Computed values

With r2SCAN+rVV10, we obtain for ordered InBr2I0.5Cl0.5 [#8] (remark: doubtful) a m_e* of 0.93 m_0.
With PBEsol, we obtain for C1 La2 N2 O2 [#164] (remark: doubtful) a m_e* of 1.37 m_0.